Ru(0001), with a quarter layer of O in hcp hollows (2×2), surface Ru atom (bonded to 9 Ru, and to O of the adsorbate; 1.2 Å below the adsorbate-free surface's top heavy atom) beside intact adsorbed BuPO3H2, coverage 0.57 per nm² by r2SCAN+rVV10 => shortest bond length Ru-Ru 2.56 Å, longest bond length Ru-Ru 2.72 Å, bond length Ru-O (to the adsorbate) 2.08 Å